First-principles data

Calculations on YLuAt₆ (Amm2) with r²SCAN+rVV10 (remark: doubtful: it includes the strain energy of another functional's geometry) yield a heat of formation of -1.53 eV atom⁻¹.
Calculations on BeHg₂TeSe₂ (Cmc2₁) with r²SCAN yield a heat of formation of -0.38 eV atom⁻¹.